r2SCAN run on GaN (gallium nitride), defect pair of the H interstitial and a Ga vacancy, charge -1, C1 but nearly Cs symmetry, local vibrational mode: the highest of 4, mainly a stretch of N-H finished: v = 0 → 1 transition wavenumber in this mode's one-dimensional anharmonic potential = 3107 cm⁻¹, anharmonic wavenumber of the first overtone = 6037 cm⁻¹, anharmonic fundamental ν01 after H → D isotopic substitution = 2305 cm⁻¹, ν(H)/ν(D) (anharmonic) = 1.348, percentage change in wavenumber from harmonic to anharmonic = -5.2 %